Relaxed structures from a DFT study of the etch step *TiBr2 + HBr(g) → *TiBr2-Br + H (on 1 O), where Br is shared with Ti (HBr splitting its H-Br bond; once the site has reacted with 2 HBr) on bare anatase TiO2(001)

They can include metastable forms and reference structures, such as a clean host or a free molecule. Learned potentials proposed many of the starting structures, and made any amorphous part.

A slab (Br3H3O72Ti36), relaxed in r2SCAN+rVV10 with the first 54 atoms held:
114
Lattice="11.3252 0 0 0 11.3252 0 0 0 25" pbc="T T F"
O 3.769 2.027 6
O 7.544 2.027 6
O 11.319 2.027 6
O 3.769 5.802 6
O 7.544 5.802 6
O 11.319 5.802 6
O 3.769 9.577 6
O 7.544 9.577 6
O 11.319 9.577 6
Ti 3.769 3.681 6.552
Ti 7.544 3.681 6.552
Ti 11.319 3.681 6.552
Ti 3.769 7.456 6.552
Ti 7.544 7.456 6.552
Ti 11.319 7.456 6.552
Ti 3.769 11.231 6.552
Ti 7.544 11.231 6.552
Ti 11.319 11.231 6.552
O 1.882 0.134 6.915
O 5.657 0.134 6.915
O 9.432 0.134 6.915
O 1.882 3.909 6.915
O 5.657 3.909 6.915
O 9.432 3.909 6.915
O 1.882 7.684 6.915
O 5.657 7.684 6.915
O 9.432 7.684 6.915
O 3.769 3.637 8.476
O 7.544 3.637 8.476
O 11.319 3.637 8.476
O 3.769 7.412 8.476
O 7.544 7.412 8.476
O 11.319 7.412 8.476
O 3.769 11.187 8.476
O 7.544 11.187 8.476
O 11.319 11.187 8.476
Ti 1.881 3.761 8.87
Ti 5.657 3.761 8.87
Ti 9.432 3.761 8.87
Ti 1.881 7.536 8.87
Ti 5.657 7.536 8.87
Ti 9.432 7.536 8.87
Ti 1.881 11.311 8.87
Ti 5.657 11.311 8.87
Ti 9.432 11.311 8.87
O 1.881 1.839 9.29
O 5.657 1.839 9.29
O 9.432 1.839 9.29
O 1.881 5.614 9.29
O 5.657 5.614 9.29
O 9.432 5.614 9.29
O 1.881 9.389 9.29
O 5.657 9.389 9.29
O 9.432 9.389 9.29
O 1.894 7.508 10.842
O 9.43 7.513 10.847
O 1.831 3.738 10.863
O 5.692 3.716 10.868
O 9.457 3.737 10.872
O 5.672 7.503 10.854
O 1.968 11.264 10.863
O 5.647 11.291 10.881
O 9.353 11.266 10.86
Ti 9.537 1.851 11.221
O 11.297 1.688 11.346
Ti 1.79 1.856 11.277
Ti 5.597 1.882 11.348
Ti 1.887 5.626 11.257
Ti 5.668 5.645 11.267
Ti 9.452 5.639 11.259
Ti 1.935 9.41 11.259
Ti 5.647 9.428 11.283
Ti 9.411 9.411 11.258
O 3.78 5.527 11.632
O 7.566 5.547 11.654
O -0.001 5.657 11.674
O 3.789 9.27 11.689
O 7.539 9.296 11.682
O 0.004 9.358 11.652
O 7.587 1.794 11.809
O 3.742 1.87 11.752
O 1.678 1.912 13.223
O 5.686 5.747 13.217
O 1.881 5.812 13.203
O 9.451 5.812 13.217
O 1.888 9.422 13.227
O 9.452 9.488 13.224
O 5.627 1.946 13.348
O 5.659 9.5 13.261
O 9.734 2.13 13.378
Ti 0.007 9.356 13.538
Ti 7.472 1.762 13.644
H 9.653 3.076 13.61
Ti 3.78 5.563 13.562
Ti 7.564 5.571 13.568
Ti 0.019 5.933 13.604
Ti 7.546 9.312 13.6
Ti 3.651 1.746 13.714
Ti 3.782 9.249 13.651
O 3.748 0.04 13.94
O 7.606 0.071 14.106
O 3.755 3.929 14.103
O 7.651 3.885 14.089
O 3.807 7.562 14.139
O 7.56 7.645 14.147
O 11.313 7.658 14.23
O 0.04 11.144 14.286
Ti 0.208 1.532 14.375
O 0.009 4.394 14.63
H 10.849 4.214 15.451
Br 2.228 1.807 16.04
Br 10.135 2.022 16.399
Br 3.288 9.689 16.436
H 3.425 8.302 16.738

A slab (Br3H3O72Ti36), relaxed in r2SCAN+rVV10 with the first 54 atoms held:
114
Lattice="11.3252 0 0 0 11.3252 0 0 0 25" pbc="T T F"
O 3.769 2.027 6
O 7.544 2.027 6
O 11.319 2.027 6
O 3.769 5.802 6
O 7.544 5.802 6
O 11.319 5.802 6
O 3.769 9.577 6
O 7.544 9.577 6
O 11.319 9.577 6
Ti 3.769 3.681 6.552
Ti 7.544 3.681 6.552
Ti 11.319 3.681 6.552
Ti 3.769 7.456 6.552
Ti 7.544 7.456 6.552
Ti 11.319 7.456 6.552
Ti 3.769 11.231 6.552
Ti 7.544 11.231 6.552
Ti 11.319 11.231 6.552
O 1.882 0.134 6.915
O 5.657 0.134 6.915
O 9.432 0.134 6.915
O 1.882 3.909 6.915
O 5.657 3.909 6.915
O 9.432 3.909 6.915
O 1.882 7.684 6.915
O 5.657 7.684 6.915
O 9.432 7.684 6.915
O 3.769 3.637 8.476
O 7.544 3.637 8.476
O 11.319 3.637 8.476
O 3.769 7.412 8.476
O 7.544 7.412 8.476
O 11.319 7.412 8.476
O 3.769 11.187 8.476
O 7.544 11.187 8.476
O 11.319 11.187 8.476
Ti 1.881 3.761 8.87
Ti 5.657 3.761 8.87
Ti 9.432 3.761 8.87
Ti 1.881 7.536 8.87
Ti 5.657 7.536 8.87
Ti 9.432 7.536 8.87
Ti 1.881 11.311 8.87
Ti 5.657 11.311 8.87
Ti 9.432 11.311 8.87
O 1.881 1.839 9.29
O 5.657 1.839 9.29
O 9.432 1.839 9.29
O 1.881 5.614 9.29
O 5.657 5.614 9.29
O 9.432 5.614 9.29
O 1.881 9.389 9.29
O 5.657 9.389 9.29
O 9.432 9.389 9.29
O 1.828 7.492 10.808
O 1.859 3.734 10.878
O 5.673 3.74 10.855
O 9.462 3.728 10.865
O 5.677 7.516 10.856
O 9.403 7.513 10.859
O 1.972 11.273 10.875
O 5.582 11.3 10.874
O 9.406 11.289 10.86
Ti 1.873 9.35 11.243
Ti 1.849 1.8 11.268
Ti 5.648 1.873 11.28
Ti 9.595 1.868 11.285
Ti 1.811 5.6 11.255
Ti 5.678 5.647 11.257
Ti 9.445 5.635 11.274
Ti 5.601 9.425 11.286
Ti 9.39 9.429 11.263
O 0.061 1.797 11.554
O 3.753 5.691 11.622
O 11.286 9.407 11.62
O 7.552 1.795 11.731
O 3.768 2.041 11.736
O 7.55 5.533 11.664
O 11.296 5.638 11.698
O 3.749 9.317 11.674
O 7.497 9.353 11.688
O 1.836 8.976 13.103
O 5.648 5.725 13.205
O 9.428 5.726 13.239
O 1.851 5.807 13.201
O 9.419 9.46 13.231
O 5.642 1.94 13.29
O 9.478 1.921 13.292
O 5.578 9.485 13.275
O 2.122 1.486 13.496
Ti 3.748 5.791 13.501
Ti 11.288 9.222 13.543
Ti 7.538 1.73 13.605
Ti 7.545 5.519 13.59
Ti 7.493 9.299 13.602
Ti 3.871 2.348 13.671
Ti 11.296 5.878 13.717
Ti 3.7 9.112 13.66
H 10.191 1.534 13.818
O 7.535 0.056 14.118
O 7.528 3.853 14.107
O 3.685 4.036 14.1
O 7.512 7.629 14.114
O 3.804 7.436 14.318
O 11.228 7.578 14.356
O 0.358 10.754 14.434
O 3.144 10.412 14.781
Ti 1.822 0.364 14.91
O 0.049 4.745 15.063
H 0.259 3.873 15.435
Br 4.045 1.592 16.044
H 0.75 8.036 16.185
Br 0.542 1.709 16.531
Br 1.242 8.821 17.279

A slab (Br2H2O72Ti36), relaxed in r2SCAN+rVV10 with the first 54 atoms held:
112
Lattice="11.3252 0 0 0 11.3252 0 0 0 25" pbc="T T F"
O 3.769 2.027 6
O 7.544 2.027 6
O 11.319 2.027 6
O 3.769 5.802 6
O 7.544 5.802 6
O 11.319 5.802 6
O 3.769 9.577 6
O 7.544 9.577 6
O 11.319 9.577 6
Ti 3.769 3.681 6.552
Ti 7.544 3.681 6.552
Ti 11.319 3.681 6.552
Ti 3.769 7.456 6.552
Ti 7.544 7.456 6.552
Ti 11.319 7.456 6.552
Ti 3.769 11.231 6.552
Ti 7.544 11.231 6.552
Ti 11.319 11.231 6.552
O 1.882 0.134 6.915
O 5.657 0.134 6.915
O 9.432 0.134 6.915
O 1.882 3.909 6.915
O 5.657 3.909 6.915
O 9.432 3.909 6.915
O 1.882 7.684 6.915
O 5.657 7.684 6.915
O 9.432 7.684 6.915
O 3.769 3.637 8.476
O 7.544 3.637 8.476
O 11.319 3.637 8.476
O 3.769 7.412 8.476
O 7.544 7.412 8.476
O 11.319 7.412 8.476
O 3.769 11.187 8.476
O 7.544 11.187 8.476
O 11.319 11.187 8.476
Ti 1.881 3.761 8.87
Ti 5.657 3.761 8.87
Ti 9.432 3.761 8.87
Ti 1.881 7.536 8.87
Ti 5.657 7.536 8.87
Ti 9.432 7.536 8.87
Ti 1.881 11.311 8.87
Ti 5.657 11.311 8.87
Ti 9.432 11.311 8.87
O 1.881 1.839 9.29
O 5.657 1.839 9.29
O 9.432 1.839 9.29
O 1.881 5.614 9.29
O 5.657 5.614 9.29
O 9.432 5.614 9.29
O 1.881 9.389 9.29
O 5.657 9.389 9.29
O 9.432 9.389 9.29
O 1.829 7.492 10.811
O 1.859 3.734 10.876
O 5.676 3.74 10.854
O 9.462 3.727 10.863
O 5.675 7.516 10.857
O 9.407 7.513 10.861
O 1.973 11.273 10.872
O 5.583 11.3 10.874
O 9.409 11.289 10.859
Ti 1.872 9.35 11.247
Ti 1.85 1.798 11.263
Ti 5.654 1.873 11.276
Ti 9.597 1.868 11.284
Ti 1.81 5.6 11.254
Ti 5.679 5.647 11.255
Ti 9.445 5.636 11.273
Ti 5.599 9.425 11.29
Ti 9.399 9.431 11.269
O 0.064 1.798 11.559
O 3.753 5.685 11.619
O 11.289 9.408 11.631
O 7.555 1.795 11.728
O 3.767 2.043 11.731
O 7.548 5.534 11.662
O 11.296 5.633 11.694
O 3.751 9.317 11.682
O 7.498 9.351 11.692
O 1.841 8.996 13.11
O 5.647 5.718 13.205
O 9.425 5.711 13.234
O 1.851 5.803 13.199
O 9.421 9.479 13.236
O 5.644 1.943 13.281
O 9.478 1.929 13.291
O 5.576 9.492 13.283
O 2.136 1.446 13.495
Ti 3.748 5.78 13.496
Ti 7.539 1.735 13.605
Ti 7.545 5.517 13.589
Ti 11.29 9.21 13.566
Ti 7.495 9.299 13.6
Ti 3.872 2.34 13.661
Ti 11.295 5.866 13.713
Ti 3.701 9.106 13.676
H 10.194 1.554 13.82
O 7.535 0.064 14.121
O 7.525 3.851 14.111
O 3.675 4.027 14.095
O 7.515 7.627 14.108
O 3.81 7.429 14.313
O 11.21 7.566 14.323
O 0.377 10.701 14.531
Ti 1.843 0.344 14.925
O 3.134 10.357 14.858
O 0.044 4.723 15.055
H 0.275 3.852 15.413
Br 4.086 1.573 16.026
Br 0.601 1.687 16.571
